With DFT (LDA), we obtain for a lead atom occupying a bismuth lattice site (8-fold site) in NaScBi2Sb2 (No. 38) (doped with 25% lead) a density of states within about 0.4 eV of the Fermi energy of 0.394 states/eV per atom.